| formula | symmetry | theory | remark | result | experiment |
|---|---|---|---|---|---|
| Pbcn Mo2C(101) on F-43m BAs(111)A, fit 3 | - | r2SCAN+rVV10 with HSE06 band edges | this method failed a lab check: a barrier's change between two metals on one substrate | electron barrier 1.26 eV; hole barrier 0.494 eV | - |
| Fm-3m NaF(100) on P4/nmm WO3(001) | - | r2SCAN+rVV10 with HSE06 band edges | - | valence offset (film less substrate) 0.135 eV; conduction offset (film less substrate) 7.31 eV | - |
| Amm2 BaTiO3(010) on F-43m SiGe(110) | - | r2SCAN+rVV10 with HSE06 band edges | - | valence offset (film less substrate) -3.33 eV; conduction offset (film less substrate) -0.828 eV | - |
| hexagonal Ti(0001) on top of cubic Si(111) | - | r2SCAN+rVV10 | this method failed a lab check: work of separation | work of separation 3.87 J/m² | - |
| trigonal MgBr2(0001) on top of orthorhombic K2PtS2(011) | - | r2SCAN+rVV10 | - | work of separation 0.224 J/m²; shortest distance across 3.36 Å; interface dipole 0.0165 eV | - |
| Bi4Ni3Sc6 | P-4m2, #115 | r2SCAN+rVV10 | - | volume 20.9 Å³ per atom | - |
| Ta7C3 | C2/m, #12 | r2SCAN meta-GGA | - | volume 14.3 Å³ per atom | - |
| rhombohedral PtCoO2(01-12) on top of cubic BaSe(100) | - | r2SCAN+rVV10 | this method failed a lab check: work of separation | work of separation 0.808 J/m² | - |
| cubic GaSb(110) on top of trigonal BaMg2Bi2(0001) | - | r2SCAN+rVV10 | - | work of separation 0.563 J/m²; shortest distance across 2.73 Å; interface dipole 0.759 eV | - |
| WC-type tantalum nitride | - | r2SCAN meta-GGA | - | density 15.03 g/cm³; energy above competing phases 22 meV/atom; cohesive energy 7.71 eV/atom; states at Fermi level 0.03 per eV per atom | TaN (hexagonal, P-62m): cohesive energy = 7.8 eV per atom (atomization enthalpy at 298 K, thermochemical cycle); TaN (phase not stated): density = 13.7 g/cm³ |
| cubic Cu(111) on top of tetragonal BaNb7O9(001) | - | r2SCAN+rVV10 | - | work of separation 1.36 J/m²; shortest distance across 2.48 Å; contact potential 1.97 eV | - |
| orthorhombic SrRuO3(010)/orthorhombic CaSnO3(010) | - | r2SCAN+rVV10 with HSE06 band edges | this method failed a lab check: a barrier's change between two metals on one substrate | electron barrier 1.40 eV; hole barrier 2.81 eV | - |
| cubic PbS(100) on top of cubic SrZrO3(100), fit 3 | - | r2SCAN+rVV10 | - | work of separation 0.744 J/m²; shortest distance across 2.51 Å; interface dipole 0.491 eV | - |
| R-3 BaSnF6(10-10) on Pm-3m LaAlO3(100) | - | r2SCAN+rVV10 with HSE06 band edges | - | valence offset (film less substrate) -3.56 eV; conduction offset (film less substrate) -0.675 eV | - |
| Fm-3m ZrO2(111) on P63mc CdSe(10-10) | - | r2SCAN+rVV10 | - | work of separation 0.483 J/m²; shortest distance across 2.26 Å; interface dipole -0.434 eV | - |
| film of Ag(111) on baddeleyite-structured HfO2(001) | - | r2SCAN+rVV10 with HSE06 band edges | - | electron barrier 1.62 eV | - |